First-principles data

AgAuInY in F$\bar{4}$3m, no. 216 | r2SCAN | computed band gap with SOC 0.00 eV
Ir$_2$Mg$_3$Mn in Fd$\bar{3}$m, no. 227 | r2SCAN | average net Bader charge per Mg atom 1.51 e | average net Bader charge per Mn atom 0.63 e | average net Bader charge per Ir atom -2.57 e
Ca5Sb2Te2 in Cmce | r2SCAN+rVV10 shifted to the HSE06 gap | refractive index at 589 nm for light polarized along a 3.20 | refractive index along the b axis at 589 nm 3.68 | c-axis refractive index at 589 nm 3.60
BaAuGa3 in Cmcm | r2SCAN | average Bader volume of Ba 25.6 Å3 | average Bader volume of Au 27.3 Å3 | average Bader volume of Ga 19.7 Å3
AsNiTa$_4$ in I422, no. 97 | r2SCAN | average Bader volume of Ta 16.2 Å3 | average Bader volume of Ni 14.0 Å3 | average Bader volume of As 17.4 Å3
Ga$_2$PtZr$_2$ in P4/mbm, no. 127 | r2SCAN | shear modulus 75.8 GPa | modulus of elasticity 195 GPa | Poisson's ratio 0.29 | volumetric mass density 9.63 g/cc | B 150 GPa | Ranganathan–Ostoja-Starzewski anisotropy index 1.2
O$_2$Sc$_2$Sn in I4/mmm, no. 139 | HSE06 | computed electronic band gap 0.00 eV
Cu$_3$Ga$_4$GeLa$_2$ in P$\bar{4}$m2, no. 115 | r2SCAN | real part of the dielectric constant at a wavelength of 633 nm -3.8 | Im(ε) at 633 nm 22
C$_2$CoPa$_2$ in I4/mmm, no. 139 | r2SCAN | density of states at the Fermi level 0.51 per eV per atom
F$_2$O$_6$P$_2$Te in P$\bar{3}$, no. 147 | r2SCAN shifted to the HSE06 gap + spin-orbit coupling | ordinary-ray index of refraction at a wavelength of 589 nm 1.83 | c-axis refractive index at 589 nm 1.77
Al$_5$CaCu$_2$ in Immm, no. 71 | r2SCAN | Ca 3d projected DOS at the Fermi level (states/eV per Ca atom) 0.21 | Cu 3d projected DOS at the Fermi level (states/eV per Cu atom) 0.062 | Al 3p projected DOS at the Fermi level (states/eV per Al atom) 0.24
Ti2GeC MAX phase in P63/mmc | r2SCAN | density of states at the Fermi level 0.39 per eV per atom
MgAg3Zn2 in Cmmm | r2SCAN | shear modulus 31.0 GPa | modulus of elasticity 83.6 GPa | Poisson's ratio 0.35 | volumetric mass density 8.16 g/cc | B 91.8 GPa | Ranganathan–Ostoja-Starzewski anisotropy index 4.9
Sc(OH)Br$_2$·5H$_2$O in P$\bar{1}$, no. 2 | r2SCAN+rVV10 | minimum oxygen–hydrogen bond distance d$_{min}$ 0.97 Å | minimum scandium–oxygen bond distance d$_{min}$ 2.06 Å | minimum hydrogen–bromine bond distance d$_{min}$ 2.24 Å
Ho$_2$Li$_3$S$_6$Sm in C2/m, no. 12 | HSE06 (remark: 4f levels left out) | computed minimum direct band gap 3.32 eV
CrGaRu$_2$ in Fm$\bar{3}$m, no. 225 | r2SCAN | Im ε$_{inter}$ at ħω = 3 eV 33 | Im ε$_{inter}$ at ħω = 5 eV 8.6